Calculated properties

PET-OMat-S+D3(BJ) (machine-learned potential) gives SiGe5N8 (I-4, tetragonal) a bulk elastic modulus of 200 GPa. In experiments on NaI (rocksalt, Fm-3m), the bulk modulus is 15.1 GPa (293 K). PET-OMat-S (machine-learned potential) predicts that NaI (sodium iodide) (F-43m, cubic) has a bulk elastic modulus of 11 GPa. Experimentally, S (orthorhombic, Fddd) has a bulk modulus of 7.7 GPa. optB88-vdW predicts that S (sulphur) (Pm-3m, cubic) has a bulk elastic modulus of 80 GPa. MACE-MPA-0 (machine-learned potential) predicts that CsKH6SnO6 (R3, rhombohedral) has a bulk elastic modulus of 25 GPa. PET-OMat-S (machine-learned potential) predicts that MgHgS2 (R3m) has a bulk elastic modulus of 52 GPa. PET-MAD-S 1.6 (machine-learned potential) gives Sb4SeTe5 (C2/m, monoclinic) a bulk elastic modulus of 23 GPa. PET-MAD-S 1.6 (machine-learned potential) gives Mg3AsBi (Pm) a bulk elastic modulus of 40 GPa. PBE predicts that CoNi2Fe (P4/mmm, tetragonal) has a bulk elastic modulus of 197 GPa. PBE predicts that AgCuNiSn (F-43m) has a bulk elastic modulus of 116 GPa. LDA predicts that Sc2Ge2S5 (P-3m1, trigonal) has a bulk elastic modulus of 54 GPa. PET-OMat-S (machine-learned potential) gives VMoNi4 (C2/m) a bulk elastic modulus of 212 GPa. MACE-MPA-0 (machine-learned potential) predicts that Cd3InGaSnO8 (Cm, monoclinic) has a bulk elastic modulus of 126 GPa. MACE-MPA-0 (machine-learned potential) gives SnSiO4 (P2) a bulk elastic modulus of 25 GPa. PBEsol gives Nb6CdIn (Pm-3, cubic) a bulk elastic modulus of 168 GPa. PBE gives Al4PSbAs2 (Cm, monoclinic) a bulk elastic modulus of 65 GPa. PET-OMat-S (machine-learned potential) gives TaNb4N5 (Amm2, orthorhombic) a bulk elastic modulus of 321 GPa. PBE gives L12 PdAu3 a bulk elastic modulus of 145 GPa. PBE predicts that Ga4ScAlN6 (Cm, monoclinic) has a bulk elastic modulus of 167 GPa. r²SCAN predicts that Ga2Al2AsP3 (Fmm2, orthorhombic) has a bulk elastic modulus of 85 GPa. PBEsol predicts that Ga4PAs2Sb (P-42m, tetragonal) has a bulk elastic modulus of 67 GPa. Experiment gives CdSe (P63mc) a bulk modulus of 53 GPa. PBEsol gives zinc-blende CdSe (F-43m) a bulk elastic modulus of 53 GPa. SevenNet-l3i5 (machine-learned potential) predicts that In2Ga2AlAs4P (Cm, monoclinic) has a bulk elastic modulus of 57 GPa. PET-OMat-S (machine-learned potential) predicts that MnFe2Ni3 (P2/m, monoclinic) has a bulk elastic modulus of 119 GPa. PET-OMat-S (machine-learned potential) gives NbW2ZrSi4 (Pm, monoclinic) a bulk elastic modulus of 186 GPa.